Calculated properties

r2SCAN meta-GGA gives a 2D sheet of MnBr2 (+1% in-plane biaxial strain) a largest atomic spin magnetic moment of 4.533 μ_B, a ΔE vs. the undeformed cell of 1.211 meV atom⁻¹ and an average in-plane stress (tensile positive) of 0.440 N/m.
Experimentally, Mg2Si (Fm-3m) has a band gap of 0.78 eV (0 K). PBE0@PBE predicts that antifluorite Mg2Si has a computed electronic band gap of 1.17 eV.
PET-OMat-S (machine-learned potential) predicts that Ba2Pt5Pd5 (Cmmm) has a volume of 19.7 Å^3/atom.
As measured, CoTe (P63/mmc) has a formation enthalpy of -37.6 kJ/mol (NiAs type, 298 K). DFT (PBE) predicts that CoTe (P63/mmc) has an E_f of 0.03 eV per atom.
DFT (PBEsol) gives In3Sc4N7 (C2/m) (uniaxial strain ε = +2% along [010]) a m_h* (harmonic average over directions) of 0.457 m0.
DFT (PBEsol) predicts that RuAs4 (P-1) has a ρ of 7.112 g cm⁻³, an average distance from each atom to its closest neighbor of 2.422 Å, an a-axis lattice constant of 5.037 Å, a cell length b of 7.556 Å, a c of 8.048 Å and an average distance from the As site to its 4 nearest neighbors of 2.463 Å.
DFT (PBE) predicts that InS (Fm-3m) (on the lattice of InSe) has an average distance from each atom to its closest neighbor of 2.962 Å and an average distance from the S site to its 6 nearest neighbors of 2.962 Å.
GFN1-xTB (tight binding) gives GaB4N3As2 (Cm) (remark: doubtful: it relaxed to a cell whose proportions differ from the given one's by over 8%) a min. optical phonon freq. at Γ (imag. as negative) of -159.7 cm-1.